Within DFT (r2SCAN), a neutral Cu-on-Mg antisite (site 2 of 3) in Mg3PdCu [Cmcm] (30-atom cell) is found to have a max. displacement of host atoms of 0.199 Å.